First-principles data

1. freestanding (010)-oriented ZrO₂ thin film 6 cation layers thick, cut from the ferroelectric orthorhombic Pca2_1 phase, polarization along c, NH substituted for O on both surfaces, 2 per surface per 27 Å² cell: PBEsol on r2SCAN+rVV10 geometries (remark: not checked against measurements) surface energy per unit area (mean of both faces, relative to the crystal and free NH3 and H2O at 0 K) 2.66 J m⁻², relative energy ΔE with the bulk m-phase (P21/c) and isolated NH₃ and H₂O at 0 K as reference states 795.1 meV per cation, energy of the parent bulk crystal relative to the bulk monoclinic (P21/c) phase 52.3 meV per cation, substitution energy relative to the clean slab, per O replaced by NH, with NH₃ as reactant and H₂O as by-product (negative if exothermic) 0.798 eV
2. a free-standing (201) film of 8 cation layers cut from antipolar orthorhombic (Pbca) Hf0.5Zr0.5O2, indexed on a 10.0 × 5.2 × 5.1 Å cell, Hf and Zr in alternate planes, bare: r2SCAN on r2SCAN+rVV10 geometries (remark: not checked against measurements) surface energy per unit area (mean of both faces) 1.63 J m⁻², excess energy over the monoclinic bulk crystal (space group P21/c) 515.8 meV per cation, energy of the parent bulk crystal relative to the bulk monoclinic (P21/c) phase 40.9 meV per cation, absolute vacuum-level difference between the two surfaces 0.01 eV
3. free-standing (110) slab of monoclinic (P21/c) HfO₂ with 8 cation layers, after replacement of 1 O with 1 NH per 38 Å² on each of the two surfaces: HSE06 on r2SCAN+rVV10 geometries (remark: not checked against measurements) surface energy per unit area (mean of both faces, relative to the crystal and free NH3 and H2O at 0 K) 1.97 J m⁻², relative energy ΔE with the bulk m-phase (P21/c) and isolated NH₃ and H₂O at 0 K as reference states 582.7 meV per cation, substitution energy relative to the clean slab, per O replaced by NH, with NH₃ as reactant and H₂O as by-product (negative if exothermic) 1.093 eV
4. isolated slab of 6 cation layers cleaved from bulk rutile TiO₂ (P42/mnm) along the (100) plane, εxx = εyy = +2%, clean slab: HSE06 on r2SCAN+rVV10 geometries (remark: not checked against measurements) surface energy per unit area (mean of both faces, relative to the equally strained crystal) 0.70 J m⁻², absolute vacuum-level difference between the two surfaces 0.00 eV
5. free-standing β-Ga₂O₃ (100) slab (C2/m phase) with 6 cation layers, hkl for a 12.2 × 3.0 × 5.8 Å cell, 2×1 in-plane cell, +2 H₂O per face per 35 Å²: one-shot HSE06 on r2SCAN+rVV10 orbitals and geometries (remark: the same calculation in r2SCAN+rVV10 missed its lab check) surface energy per unit area (mean of both faces, relative to the crystal and free H2O at 0 K) 0.06 J m⁻², total-energy change on adsorption per H₂O added to the pristine slab (negative if stabilizing) -0.532 eV
6. cubic Mo (Im3̄m), (533)-oriented surface, vicinal to (211), no surface reconstruction: LDA on rescaled PBEsol geometries (remark: not checked against measurements) surface energy per unit area 3.46 J m⁻²; vs observed: Mo (Im-3m): mean surface energy 2.6 J/m²
7. Pd2Si (P-62m), (10-10) surface, outer planes as cut: Pd/Pd2Si/Pd/Si at depths of 0.0/1.5/3.0/3.4 Å: rev-vdW-DF2 (remark: not checked against measurements) surface energy per unit area (at mid-range chemical potentials) 1.89 J m⁻², surface energy per unit area (Si-poor limit) 1.67 J m⁻², surface energy per unit area (Si-rich limit) 2.11 J m⁻²
8. MoSi₂, (1 1 1̄) face, C11b structure, unreconstructed, vicinal to (110), second lowest-energy edge termination in PBEsol at midway chemical potentials, whose least coordinated atom is Si with 5 neighbours, stoichiometric: r2SCAN+rVV10 on rescaled PBEsol geometries (remark: not checked against measurements) surface energy per unit area 2.77 J m⁻²
9. wurtzite AlN (101̄0) slab model (space group P63mc, 6 cation layers, no substrate), εxx = εyy = -2%, clean slab: one-shot HSE06 on r2SCAN+rVV10 orbitals and geometries (remark: not checked against measurements) surface energy per unit area (mean of both faces, relative to the equally strained crystal) 2.54 J m⁻², energy relative to the bulk wurtzite (P63mc) phase without strain 415.1 meV per cation, energy of the equally strained crystal that it was cut from relative to the bulk wurtzite (P63mc) phase without strain 23.5 meV per cation
10. isolated slab of 8 cation layers cleaved from bulk rutile SnO₂ (P42/mnm) along the (100) plane, uncovered surfaces: r2SCAN on r2SCAN+rVV10 geometries (remark: not checked against measurements) surface energy per unit area (mean of both faces) 1.45 J m⁻², energy with the rutile-structured bulk (P42/mnm) taken as zero 344.3 meV per cation, absolute vacuum-level difference between the two surfaces 0.01 eV
11. cubic RuAl (Pm3̄m), (110)-oriented surface, reconstruction not included: LDA on rescaled PBEsol geometries (remark: not checked against measurements) surface energy per unit area 2.63 J m⁻²
12. hexagonal VSi₂ (P6₂22), (101̄1)-oriented surface, outer planes as cut: Si/VSi/V/VSi at depths of 0.0/0.5/1.1/1.7 Å: optB88-vdW//rev-vdW-DF2 (remark: not checked against measurements) surface energy per unit area (at mid-range chemical potentials) 2.19 J m⁻²